At the GGA-PBEsol level, orthorhombic TaLuO₄ (Immm) shows a formation energy of -3.24 eV per atom.
According to r²SCAN, monoclinic TiZr₂HfO₈ (Cm) has a formation energy of -3.68 eV per atom.
According to vdW-DF-C09, Ag2CuIn (P4/mmm) has a formation energy of 0.05 eV per atom.
At the rVV10 level, MoReS3Se (Pm) shows a formation energy of -0.58 eV per atom.
At the GGA-PBEsol level, Ba3CaN2O (P4/mmm) shows a formation energy of -1.25 eV per atom.
At the GGA-PBEsol level, PbSi2C3 (P3m1) shows a formation energy of 0.53 eV per atom.
At the PBE+D3 level, hexagonal BaSb₂ (P6/mmm) shows a formation energy of -0.67 eV per atom.
According to LDA, orthorhombic In₄TeSe₂S (Fmm2) has a formation energy of -0.37 eV per atom.
At the LDA level, orthorhombic GaIn₄P₅ (Imm2) shows a formation energy of -0.25 eV per atom.
At the GGA-PBEsol level, LiIn5Te8 (C2) shows a formation energy of -0.35 eV per atom.
According to r²SCAN, tetragonal NiTiHfSi₂ (I4̄m2) (remark: doubtful: it includes the strain energy of another functional's geometry) has a formation energy of -0.53 eV per atom.
At the GGA-PBEsol level, Ga7P2As5 (R3m) shows a formation energy of -0.34 eV per atom.
At the MACE-MPA-0 (machine-learned potential) level, Au4In7Sn (P-43m) shows a formation energy of -0.24 eV per atom.
According to r²SCAN, rhombohedral CuAgBr₂ (R3̄m) (remark: doubtful: it includes the strain energy of another functional's geometry) has a formation energy of -0.39 eV per atom.
At the GGA-PBEsol level, hexagonal ReSrH₉ (P6₃/mmc) shows a formation energy of -0.32 eV per atom.
According to LDA, trigonal MoNbS₃Se (P3m1) has a formation energy of -1.05 eV per atom.
At the GGA-PBEsol level, cubic CdAuMg₂ (Fm3̄m) shows a formation energy of -0.37 eV per atom.
According to vdW-DF-cx, Sr2ZrHfO6 (Pmm2) (remark: doubtful: it includes the strain energy of another functional's geometry) has a formation energy of -3.57 eV per atom.
According to RPBE, rhombohedral Ga₂Sc₂YN₅ (R3̄m) (remark: doubtful: it includes the strain energy of another functional's geometry) has a formation energy of -0.85 eV per atom.
At the PET-MAD-S 1.6 (machine-learned potential) level, TaMoN2 (C2/m) shows a formation energy of -0.82 eV per atom.
According to GGA-PBE, orthorhombic ZrSi₂C₂Sn (Imm2) has a formation energy of 0.16 eV per atom.
At the SevenNet-0 (machine-learned potential) level, trigonal TaWN₂ (P3̄m1) shows a formation energy of -0.58 eV per atom.
According to PET-OMat-S (machine-learned potential), tetragonal BaNi₂GeSn (I4mm) has a formation energy of -0.40 eV per atom.
At the SevenNet-0 (machine-learned potential) level, monoclinic AlScN₂ (C2/m) shows a formation energy of -1.52 eV per atom.